an O vacancy with 2 N in place of 2 O beside it near the interface of amorphous HfO2 on amorphous In2O3, 0.0 Å into the amorphous HfO2 from interface 1
functional: HSE06
remark: one site in one model; one charge is only metastable; involves a charge at which two N have bonded as N2 or its anion; includes a wider rearrangement of the stack; an unsure charge correction; its depth differs with its charge; this method missed its lab check
trap energy E$_{T}$ − E$_{V}$ for the +5/+4 transition, with respect to the a-In$_{2}$O$_{3}$ valence band: 2.40 eV